{"formula": "Zr4Ru5Ga", "sg": "#123", "case": "Va_Ru^0 center (site 3 of 3), cell size N_atoms = 40", "xc": "r2SCAN+SOC", "D(E) averaged from about 0.4 eV below to about 0.4 eV above E_F [states/eV per atom]": 0.274}